{"compound": "Sc3PdCu8", "space_group": "P3m1", "system": "neutral Pd-on-Sc antisite (next to 12 Cu and 4 Sc), 36-atom cell", "method": "r2SCAN meta-GGA", "mean outward shift of the defect site's first shell of neighbours [Å]": -0.037, "largest shift of a host atom [Å]": 0.195}
{"compound": "Sr2Ag", "space_group": "#12", "system": "(001)-oriented surface, 7.5 Å thin film", "method": "DFT (PBEsol)", "work function [eV]": 2.58}
{"compound": "NiCu2Zn3", "space_group": "#164", "system": "neutral Ni-on-Zn antisite (Ni_Zn) (next to 5 Cu and 3 Ni), 36-atom simulation cell, with respect to the elemental phases", "method": "r2SCAN meta-GGA", "remark": "doubtful", "formation energy [eV]": 0.52}
{"compound": "TaW4Mo", "space_group": "#164", "system": "neutral Ta-on-W antisite (Ta_W) (next to 3 Mo and 5 W), supercell size: 36 atoms", "method": "r2SCAN meta-GGA", "density of states within about 0.4 eV of the Fermi level [states/eV per atom]": 0.404}
{"compound": "NbS", "space_group": "#156", "system": "Sc substituting for Nb (Sc_Nb), substitution level 1/18", "method": "r2SCAN meta-GGA", "lattice constant a [Å]": 3.308, "lattice constant c [Å]": 3.315, "mean distance from the doped site to its 6 nearest neighbours [Å]": 2.539, "change in volume per atom [%]": 0.562}
{"compound": "MgPd2As", "system": "(001) film, approximately 8 Å thick, indexed in the unit cell of the ordered structure", "method": "HSE12s", "density of states within about 0.2 eV of the Fermi level [states/eV per atom]": 0.381}
{"compound": "Ti4IrRh", "space_group": "#123", "system": "neutral Rh-on-Ir antisite (Rh_Ir), supercell size: 24 atoms", "method": "HSE06 hybrid DFT", "density of states within about 0.4 eV of the Fermi level [states/eV per atom]": 0.356}
{"compound": "Sc2RuCo", "space_group": "#123", "method": "PET-OMat-S (machine-learned potential)", "volume [Å³ per atom]": 15.9}
{"compound": "Cs2Sr2AsSb", "space_group": "#99", "system": "neutral vacancy on the Cs sublattice (V_Cs) (14-fold site), supercell size: 24 atoms", "method": "HSE06 hybrid DFT", "net spin moment of the cell [μB]": 1, "largest spin moment on one atom [μB]": 0.145}
{"compound": "CaZrP2", "space_group": "#160", "system": "(11-20)-oriented surface, 3.8 Å thin film", "method": "DFT-LDA", "electron affinity [eV]": 4.16}
{"compound": "Sc8FeCu2", "space_group": "#12", "system": "(110)-oriented surface, 8.9 Å thin film", "method": "HSE06 hybrid DFT", "work function [eV]": 3.22}
{"compound": "chalcopyrite AgInS2", "space_group": "I-42d", "system": "Ta substituting for Ag, 1 in 10", "method": "r²SCAN+D3(BJ)-ATM", "remark": "doubtful: the moment doesn't fit the electron count, so bands are partly filled on this k-mesh", "calculated widest gap near the Fermi level [eV]": 0.757, "calculated gap between filled and empty levels [eV]": 0.000, "experimental value": "undoped AgInS2 (chalcopyrite, I-42d): band gap = 1.9 eV"}
{"compound": "GeTiSe3", "space_group": "#148", "method": "PBEsol+DMFT", "largest lasting moment of a d shell in the paramagnet [μB]": 0.431, "largest instantaneous moment of a d shell [μB]": 1.550, "mass enhancement of the quasiparticles": 1.465}
{"compound": "Fe2PtPd", "space_group": "#123", "system": "(110)-oriented surface, 7.6 Å thin film", "method": "HISS", "remark": "doubtful: the run may have ended in a false, metastable or unconverged electronic or spin state", "density of states within about 0.2 eV of the Fermi level [states/eV per atom]": 0.256, "spin polarisation near the Fermi level [%]": -28.93, "largest spin moment on one atom [μB]": 3.590}
{"compound": "SrMnNiGe2", "space_group": "#119", "system": "(100)-oriented surface, 8.3 Å thin film", "method": "r2SCAN meta-GGA", "net magnetic moment [μB per atom]": 0.67}
{"compound": "LaScPd10Ge4", "space_group": "#12", "method": "optB88-vdW", "remark": "doubtful: it includes the strain energy of another functional's geometry", "energy of mixing from ScPd5Ge2 and LaPd5Ge2 in the Immm structure [meV/atom]": 4.714}